First-principles data

Compound; Space group; System; Method; net magnetic moment μ [μB per atom]; observed
RuHfPb2O6; P4mm, No. 99; -; RPBE; 0.17; -
SbVS4; P-6m2, No. 187; at the lattice parameters of SbVSe4; LDA; 0.12; -
MnP; P63/mmc; on the lattice of MnAs; r²SCAN; 1.60; "unstrained MnP (MnP type, Pnma): saturation moment per atom 0.645 μB (in a saturating field, ferromagnetic state; metamagnetic below 50 K)"
Ni12PtCoMn2; I4/mmm, No. 139; -; PBEsol; 0.96; -